crystal & system & theory & remark & relaxation volume at charge -3, Fermi level at the top of the valence band [Å³] & ΔV_rel (q = -3, EF = EC) [Å³] \\
\hline
monoclinic HfO₂ & complex of a Ta-on-Hf substitution and a Mg-on-Hf substitution, ground-state structure at each charge state q & HSE06 & the pair may not be bound; not checked against measurements & 3.8 & 3.6 \\